Q: What does transition-state theory on rev-vdW-DF2//r2SCAN+rVV10 give for the reaction PH3(g) → PH2* + H* (dissociative adsorption) at the two atoms of one dimer (bare Si and bare Si) on Si(001)-(2×1):Br surface, apart from the reacting sites (2.36 nm² cell) (remark: r2SCAN+rVV10 missed its lab check on barriers)?
A: The log10 of the rate of crossing the barrier in s⁻¹ (from the gas at 1 Torr, per free site, 1000 °C) is 4.7, the log10 of the rate constant of crossing the barrier in s⁻¹ (from the adsorbed state, 400 °C) is 8.4, the log10 of the rate constant of crossing the barrier in s⁻¹ (from the adsorbed state, 600 °C) is 9.4, the log10 of the rate constant of crossing the barrier in s⁻¹ (from the adsorbed state, 800 °C) is 10.0 and the log10 of the rate constant of crossing the barrier in s⁻¹ (from the adsorbed state, 1000 °C) is 10.4.